silicon carbodiimide nitride in Aea2, point defect O_i by r²SCAN (remark: this charge state isn't settled) → oxygen Bader net charge at a total defect charge of +1 -0.90 e
O on N's site in a stack of amorphous SiO2 between TaN(001) electrodes with 4.0 more O per nm², 3.5 Å inside the electrode from interface 2, at a site bonded to 6 Ta, 8.0×10¹³ per cm² by HSE (remark: one site in one model; the defect moves or rebonds away from this site) → oxygen Bader charge -1.35 e